Computed values

compound & space group & system & functional & result & observed \\
\hline
tetragonal LiGa$_{3}$As$_{2}$Se$_{2}$ & P$\bar{4}$m2 & (001) face & r2SCAN+rVV10 & VBM depth below vacuum 4.00 eV & - \\
monoclinic Y$_{2}$MoO$_{6}$ & - & - & r2SCAN meta-GGA & ρ 5.35 g/cm3; formation energy with respect to competing phases -42 meV per atom; atomization energy per atom 6.64 eV per atom & - \\
rhombohedral magnesium cyanamide (MgCN$_{2}$) & R$\bar{3}$m & temperature: 300 & Boltzmann equation in PET-MAD, on a structure that the potential relaxed and DFT didn't & off-diagonal share of the lattice thermal conductivity at 300 K in an MLIP-based BTE calculation 0.99 %; four-phonon scattering fraction for heat-carrying phonons at 300 K (BTE, MLIP) 27.6 %; mean free path above which phonons carry half of the heat at 300 K (Boltzmann transport, machine-learned potential) 21.0 nm; lattice thermal conductivity along the a axis at 300 K from the Boltzmann transport equation with a machine learning interatomic potential 21.26 W m-1 K-1; phononic thermal conductivity κ$_{ph}$ parallel to the crystallographic b axis at 300 K from the BTE with a machine learning potential (MLP) 21.26 W m-1 K-1; κ$_{L}$,c(300 K) from MLIP + phonon BTE 26.53 W m-1 K-1 & - \\
PtSe2 & R-3m & - & HSE06+D3 & theoretical minimum direct band gap 1.22 eV; theoretical E$_{g}$ (with SOC) 0.31 eV; ρ 9.24 g/cm3; formation energy with respect to competing phases 44 meV per atom & PtSe2 (1T, P-3m1): band gap 0.62 eV (film, bilayer, scanning tunneling spectroscopy); PtSe2 (P-3m1): density 9.53 g/cm³ \\